CdSc2In intermetallic in #12 by GGA-PBEsol → density of states within about 0.4 eV of the Fermi energy 0.784 states/eV per atom, maximum zone-centre vibrational frequency of the computational cell 242.6 1/cm
ordered Ta0.25Nb0.75VAl in #25, +1% (001) biaxial strain by r²SCAN → density of states within about 0.4 eV of the Fermi energy 0.827 states/eV per atom, strain energy 2.963 meV atom⁻¹, avg. in-plane stress (+ = tension) 2.977 GPa
ordered Sc2Hf0.5Ti0.5Ir3 in #12, -0.5% (100) biaxial strain by HSE → density of states within about 0.4 eV of the Fermi energy 0.271 states/eV per atom, strain energy 1.042 meV atom⁻¹, avg. in-plane stress (+ = tension) -1.996 GPa
IrRhPt10 intermetallic in #139, +1.5% (001) biaxial strain by HSE → density of states within about 0.4 eV of the Fermi energy 1.114 states/eV per atom, strain energy 4.911 meV atom⁻¹, avg. in-plane stress (+ = tension) 3.355 GPa
Pd9AlIn2 intermetallic in #71 by r²SCAN → density of states within about 0.4 eV of the Fermi energy 0.454 states/eV per atom, maximum zone-centre vibrational frequency of the computational cell 247.0 1/cm, ΔH_mix relative to Pd3In (I4/mmm) and Pd3Al (I4/mmm) 0.471 meV atom⁻¹
yttrium lutetium cobalt germanide YLuCo4Ge4 in #65 by DFT-LDA → density of states within about 0.4 eV of the Fermi energy 0.676 states/eV per atom
C40 VSi2 in #180 by GGA-PBEsol → density of states within about 0.4 eV of the Fermi energy 0.471 states/eV per atom, maximum zone-centre vibrational frequency of the computational cell 426.6 1/cm
TaNb2Ag6In3 in Cmmm by r²SCAN+D3(BJ)+SOC → density of states within about 0.4 eV of the Fermi energy 0.529 states/eV per atom
LiCa2Mg3Au6 intermetallic in #65 by DFT-LDA → density of states within about 0.4 eV of the Fermi energy 0.345 states/eV per atom
Sn3Si2C in #8 by r²SCAN → density of states within about 0.4 eV of the Fermi energy 0.085 states/eV per atom, maximum zone-centre vibrational frequency of the computational cell 781.3 1/cm
ordered ZrPtSe3.5Te0.5 in #156, +1% [1-100] uniaxial strain by rVV10 → density of states within about 0.4 eV of the Fermi energy 0.306 states/eV per atom, strain energy 0.750 meV atom⁻¹, tension-positive uniaxial stress 0.968 GPa
NiSbAs in #14 by r²SCAN → density of states within about 0.4 eV of the Fermi energy 0.370 states/eV per atom
PdPt2Cu intermetallic in #123 by rev-vdW-DF2 (remark: doubtful) → density of states within about 0.4 eV of the Fermi energy 0.950 states/eV per atom
chromium silver selenide CrAgSe4 in #10 by PBEsol+SOC → density of states within about 0.4 eV of the Fermi energy 0.345 states/eV per atom, maximum local spin moment 2.754 μ_B, highest atom-resolved orbital moment m_L in absolute value 0.017 μ_B
tungsten platinum molybdenum sulfide WPtMo2S8 in #187 by GFN1-xTB (tight binding) (remark: doubtful: it relaxed to a cell whose proportions differ from the given one's by over 8%) → density of states within about 0.4 eV of the Fermi energy 0.354 states/eV per atom
ordered Sn0.4375Si0.5625 in #160, lattice parameters set to Ge7Si9 values by SG4 → density of states within about 0.4 eV of the Fermi energy 0.172 states/eV per atom